Simulation summary

Q: What does r2SCAN ΔSCF on r2SCAN+rVV10 geometries give for a surface Pt atom (bonded to 9 Pt, and to In of the adsorbate; level with the adsorbate-free surface's top heavy atom; one of 3 alike) beside the adsorbed product of the step InMe3 → InMe2* + Me* on pristine Pt(111) (coverage 0.94 per nm²) (remark: its lab check passed, but had no case like this; the program warned about the relaxation's electronic state; the product may have lower forms)?
A: The E$_B$(Pt 4f7/2) (E$_F$ = 0, calibrated to one experimental line) is 70.87 eV, the Pt 4f7/2 binding energy shift relative to the substrate peak is -0.19 eV, the initial-state contribution to the Pt 4f7/2 core-level shift relative to the substrate peak is -0.38 eV and the core-hole screening contribution to the Pt 4f7/2 BE shift relative to the substrate signal is 0.19 eV.